Simulation summary

Within rev-vdW-DF2, Me-amd adsorbed on Si-terminated NiSi2(111) (Me-amd: N,N'-dimethylacetamidinate) is found to have a nearest surface Si distance from adsorbate N of 1.87 angstrom, a d_max(C-N) within the adsorbate of 1.48 angstrom and a length of the C–C bond in the adsorbed state of 1.51 angstrom.

SiHN(CH3)2 adsorbed on Co/Si-terminated CoSi(100) was studied in rev-vdW-DF2, where its nearest surface Si distance from adsorbate N equals 1.95 angstrom, its nearest surface Co distance from adsorbate Si equals 2.18 angstrom, its minimum Si(ads)-Si(surf) bond distance equals 2.48 angstrom, its d_C–N of the adsorbed species equals 1.48 angstrom, its d_N–Si of the adsorbed species equals 1.92 angstrom and its d_Si–H of the adsorbed species equals 1.50 angstrom.

Within rev-vdW-DF2, CH₃C(CH₃)N* on NiSi(010) (Ni/Si termination, cell with b < a < c) is found to have a nearest surface Si distance from adsorbate N of 1.90 angstrom, a length of the C–C bond in the adsorbed state of 1.49 angstrom and a d_C–N of the adsorbed species of 1.30 angstrom.

aniline adsorbed on bare CoSi2(111), ending in a Si-Co-Si trilayer (coverage 0.91 per nm², intact) was studied in vdW-DF2, where its minimum N-Si distance between adsorbate N and surface Si equals 2.19 angstrom.

Within rev-vdW-DF2, SiCl₂N(CH₃)₂/t-WSi₂(112) (Si-terminated) is found to have a nearest surface Si distance from adsorbate N of 1.94 angstrom, a nearest surface W distance from adsorbate Si of 2.51 angstrom, a minimum Si(ads)-Si(surf) bond distance of 2.64 angstrom, a d_C–N of the adsorbed species of 1.49 angstrom, a d_N–Si of the adsorbed species of 1.92 angstrom and a d_max(Si-Cl) within the adsorbate of 2.13 angstrom.

NH₂ on clean Si(100)-p(2×2) with buckled dimers (coverage 0.85 per nm², intact) was studied in r2SCAN+rVV10, where its minimum N-Si distance between adsorbate N and surface Si equals 1.72 angstrom and its largest adsorption-induced change in N-H bond length equals -0.017 angstrom.

Within rev-vdW-DF2, CH₃NH adsorbed on δ-Ni₂Si(100) (b < a < c setting) with Ni termination is found to have a nearest surface Si distance from adsorbate N of 1.84 angstrom, a nearest surface Ni distance from adsorbate N of 1.99 angstrom, a d_C–H of the adsorbed species of 1.10 angstrom, a d_C–N of the adsorbed species of 1.48 angstrom and a d_N–H of the adsorbed species of 1.03 angstrom.

N(CH3)2 adsorbed on Si-terminated PtSi(011) (axes b < a < c) was studied in rev-vdW-DF2, where its nearest surface Si distance from adsorbate N equals 1.72 angstrom, its d_max(C-H) within the adsorbate equals 1.11 angstrom and its d_C–N of the adsorbed species equals 1.46 angstrom.

atomic N adsorbed on dried amorphous SiO2, with strained, exposed Si and 1.4 free OH per nm² (coverage 0.69 per nm²) was studied in r2SCAN+rVV10 (remark: one small patch, and a learned potential made the glass; the surface is metastable, as it has a lower form; a bond of the surface opens), where its minimum N-Si distance between adsorbate N and surface Si equals 1.78 angstrom and its minimum N-O distance between adsorbate N and surface O equals 1.40 angstrom.

Within rev-vdW-DF2, SiIN(CH₃)₂ bound to the silicon-terminated (101̄1) face of hexagonal-phase MoSi₂ is found to have a nearest surface Si distance from adsorbate N of 1.97 angstrom, a nearest surface Mo distance from adsorbate Si of 2.58 angstrom, a minimum Si(ads)-Si(surf) bond distance of 2.63 angstrom, a d_C–N of the adsorbed species of 1.49 angstrom, a d_N–Si of the adsorbed species of 1.97 angstrom and a d_Si–I of the adsorbed species of 2.56 angstrom.

Within rev-vdW-DF2, NH adsorbed on bare C54-TiSi2(001) (coverage 0.64 per nm², intact) (remark: may include a relaxation of the slab itself; the thin slab distorts; the surface is metastable, as it has a lower form) is found to have a minimum N-Si distance between adsorbate N and surface Si of 1.84 angstrom.

SiCl₂N(CH₃)₂(ads) on IrSi(011) (b < a < c setting) with outermost Si layer was studied in rev-vdW-DF2, where its nearest surface Si distance from adsorbate N equals 1.95 angstrom, its nearest surface Ir distance from adsorbate Si equals 2.29 angstrom, its minimum Si(ads)-Si(surf) bond distance equals 2.75 angstrom, its d_C–N of the adsorbed species equals 1.49 angstrom, its d_N–Si of the adsorbed species equals 1.91 angstrom and its d_max(Si-Cl) within the adsorbate equals 2.11 angstrom.